DFT results

An O atom (bonded to 1 In and 2 Ga at 1.80 to 2.25 Å) in amorphous InGaZnO4 cooled from the melt at 3 K/ps (defect-free, quenched sample 2) was studied in r2SCAN with semicore states (remark: such values missed their lab check; a learned potential made the glass; the sign means little, as η is near 1), where its ¹⁷O quadrupole coupling C_Q (eQV_zz/h) equals 5.40 MHz. the gas-phase dissociative electron attachment e⁻ + CuCp(CNMe) → CuCp⁻ + CNMe (CNMe: methyl isocyanide) was studied in ωB97M-V//ωB97X-D3(BJ) (remark: not checked against measurements; a structure keeps a stray imaginary mode), where its thermochemical reaction threshold ΔE(0 K) equals 1.29 eV. the aqueous reaction of HF with SiF3–NHSiH3 (a molecular model of silicon nitride) to cleave the Si–N linkage (3 further explicit waters, etchant at 1 mol/L, associative path) was studied in DLPNO-CCSD(T)/CBS//B3LYP-D4 plus ωB97M-V/SMD solvation (remark: this method missed its lab check; the change with temperature is unreliable; ωB97M-V's Si-N barriers are far below those from measured etch rates), where its log10 of the per-bond transition state theory rate in s⁻¹ at 80 °C in 1 M etchant equals 5.3. Within PBEsol on r2SCAN geometries, interstitial K in amorphous Zr2Al2O7 (charge +1, Fermi level at mid-gap, mean over cells' lowest sites) (remark: not checked against measurements; a learned potential made the glass) is found to have a solution energy relative to bulk K of -0.73 eV and a solution energy relative to a free K atom of -1.66 eV. Within TASK, an N vacancy near the interface of Si3N4 on polar Al0.25Ga0.75N surfaces (4.0 Å into the amorphous Si3N4 from interface 2, the N face, (000-1), of Al0.25Ga0.75N against Si3N4, at a site bonded to 3 Si) (remark: one site in one model; the same calculation in HSE06 missed its lab check) is found to have an effective Hubbard correlation energy U of the defect at charge +1 of 2.65 eV. An O atom (bonded to 1 Ga and 3 Zn; 2.93 Å from the defect) at interstitial H (charge -1; as a hydroxyl; nearest metals Zn at 2.4 Å, Ga at 2.5 Å, Zn at 2.5 Å, Zn at 2.5 Å and Ga at 3.0 Å) in amorphous gallium-zinc oxide (1:2 Ga:Zn) was studied in DFT (r2SCAN) (remark: such values missed their lab check; a learned potential made the glass; metals trap two of the electrons, and in HSE06 such forms are almost never as stable as charge +1), where its ¹⁷O quadrupole coupling C_Q (eQV_zz/h) equals 2.19 MHz and its asymmetry parameter η of the electric field gradient tensor equals 0.66. Within DFT (r2SCAN), the point defect Hf_Ta in B-Ta2O5 (space group No. 15) is found to have a hafnium Bader net charge at a total defect charge of +1 of 2.72 e and a hafnium Bader net charge at a total defect charge of -1 of 2.74 e. Within ωB97M-V//r2SCAN+rVV10, the reaction O-H* + (O)2WF4* → (O)3WF3* + HF (later ligand exchange; following O-H* + WF6 → O-WF5* + HF and then O-H* + O-WF5* → (O)2WF4* + HF; the grafted W is bonded to two O of the surface) on a-SiO2 with 4.1 OH/nm² (1.45 nm² cell) (remark: not checked against measurements; includes a rearrangement after desorption; may be largely strain; one patch of a glass that a learned potential made) is found to have an energy cost of desorbing the gaseous product from the surface of -0.85 eV. the gas-phase reaction BH2I → BH2 + I was studied in RPBE//PBE0-D3(BJ) (remark: not checked against measurements), where its reaction enthalpy ΔrH at T = 298 K equals 340.7 kJ/mol. Off-center substitutional H at the Rh site in RhAl (space group No. 221) was studied in RPBE (remark: not checked against measurements), where its relative formation energy of H (most stable site = 0) under extreme Rh-rich conditions, at which a native defect forms at no energy cost equals 1.57 eV, its relative formation energy of H (most stable site = 0) under extreme Al-rich conditions, at which a native defect forms at no energy cost equals 0.00 eV and its ΔEf relative to the most stable H site (midpoint chemical potentials) equals 0.08 eV. Within rev-vdW-DF2, the reaction Ru(Me-amd)* → Ru(CH3NC(CH3)NCH2)* + H* on Ru(10-15) (Me-amd: N,N'-dimethylacetamidinate) (remark: this method missed its lab check) is found to have an activation barrier relative to the adsorbed reactant of 0.59 eV. an α-PbO2-type (TiO2)_8 cell with 1 × Sr_Ti and 1 × V_O (lowest arrangement found, stress-free, space group P1) was studied in HSE06 on r2SCAN+rVV10 geometries (remark: not checked against measurements; the α-PbO2-type cell is probably only metastable; the α-PbO2-type cell is partly reconstructed; the α-PbO2-type cell's phonons weren't tested), where its theoretical band-gap energy equals 4.27 eV. Within DFT (LDA), 4-layer WSe2 with mixed R- and H-type stacking (AbA BcB CbC BcB) (sites lettered from the bottom, anions in capitals) (remark: not checked against measurements) is found to have an a (fixed at the monolayer value) of 3.252 Å, an electrostatic potential offset between vacuum plateaus (top minus bottom) of -66.2 mV and a perpendicular 2D polarization P⊥ (positive from bottom to top) of -0.586 pC/m. Within r2SCAN+rVV10, the reaction Cl* + H* → HCl(g) (recombinative desorption) at two bonded surface atoms (Si-Cl and Ge-H) on Si(110) with H termination away from the reaction site (1.25 nm² cell) is found to have a d(Cl–H) at the TS (bond formed) of 1.36 Å, a transition-state interatomic distance of the Ge–H bond broken in the reaction of 2.28 Å, a transition-state interatomic distance of the Si–Cl bond broken in the reaction of 2.53 Å and a lower bound on the magnitude of the imaginary frequency at the transition state of 123 1/cm. Within HSE06 on r2SCAN geometries, an O atom (neighbours Ga at 1.87 Å (which has 4 O), Zn at 2.00 Å (4 O), Ga at 2.03 Å (5 O), Zn at 2.04 Å (6 O); 2.36 Å from the defect) at interstitial H (charge 0; as H on metal; nearest metals Zn at 1.7 Å, Ga at 1.9 Å, Ga at 2.6 Å, Zn at 2.8 Å and Ga at 3.4 Å) in amorphous gallium-zinc oxide (2:1 Ga:Zn) (remark: a learned potential made the glass; the structure isn't a minimum in HSE06; this form is never the stable one in HSE06) is found to have a ¹⁷O a_iso of -35.4 MHz, a principal value of A(¹⁷O) with the smallest magnitude of -16.6 MHz, a ¹⁷O hyperfine principal value (intermediate in magnitude) of -16.9 MHz and a largest-magnitude principal value of the ¹⁷O hyperfine tensor of -72.8 MHz. Within harmonic transition-state theory on optB88-vdW//rev-vdW-DF2, CHNCH* dissociation to CHNC* + H* at the (111) surface of iridium (remark: the same calculation in rev-vdW-DF2 missed its lab check on barriers) is found to have a log10 k_fwd (s⁻¹) at 200 °C of 6.8, a log10 k_fwd (s⁻¹) at 300 °C of 7.9, a log10 k_fwd (s⁻¹) at 400 °C of 8.7 and a common logarithm of the rate constant of the back reaction in s⁻¹ per site, at 300 °C and unit coverages of 7.8.